[rev-vdW-DF2] H₂CdF₄ (C2/m, No. 12): mean distance from the Cd site to its 2 nearest neighbours = 2.349 Å